First-principles data

| compound | symmetry | method | bandwidth of hyperbolic dispersion [eV] |
|---|---|---|---|
| B1 Pt3 | #17 | r2SCAN meta-GGA | 0.00 |